Calculated properties

r2SCAN meta-GGA predicts that Ag2 Cu3 Pd6 [R3̄m, no. 166] has an imaginary part of the dielectric constant due to interband transitions at 3 eV of 9.7 and an imaginary part of the dielectric constant due to interband transitions at 5 eV of 5.3.
r2SCAN meta-GGA gives Fe1 Ni1 Sc1 Zr1 [P4mm, no. 99] an imaginary part of the dielectric constant due to interband transitions at 0.5 eV of 38, an imaginary part of the dielectric constant due to interband transitions at 0.75 eV of 35, an imaginary part of the dielectric constant due to interband transitions at 1 eV of 29, an imaginary part of the dielectric constant due to interband transitions at 1.25 eV of 28, an imaginary part of the dielectric constant due to interband transitions at 1.5 eV of 23 and an imaginary part of the dielectric constant due to interband transitions at 2 eV of 16.